First-principles data

| compound | theory | remark | result |
|---|---|---|---|
| vertical MoTeS/HgI2 heterostructure of monolayers | r2SCAN+rVV10 with HSE06 band edges | - | conduction band offset Ec(MoTeS) − Ec(HgI2) -0.851 eV |
| vertical GaS/SbI3 heterostructure of monolayers | r2SCAN+rVV10 with HSE06 band edges | - | conduction band offset Ec(GaS) − Ec(SbI3) 0.510 eV |
| vertical WSTe/MoSeS heterostructure of monolayers | r2SCAN+rVV10 with HSE06 band edges | unreliable, as it has next to no gap | conduction band offset Ec(WSTe) − Ec(MoSeS) 1.137 eV |
| Mo0.5W0.5S2 on HfSeS | r2SCAN+rVV10 with HSE06 band edges | - | conduction band offset Ec(Mo0.5W0.5S2) − Ec(HfSeS) 0.699 eV |